DFT results

Calculations on HfZrGa2 (Amm2, #38) with DFT (r2SCAN) yield an unscreened plasma frequency of 4.23 eV, a root-mean-square Fermi velocity of 5.14 ×10⁵ m/s, an interconnect figure of merit ρλ of 14.4 ×10⁻¹⁶ Ω m², a smallest intraband plasma frequency of 3.04 eV, a largest intraband plasma frequency of 5.62 eV and a ρλ product along the best axis of 7.78 ×10⁻¹⁶ Ω m².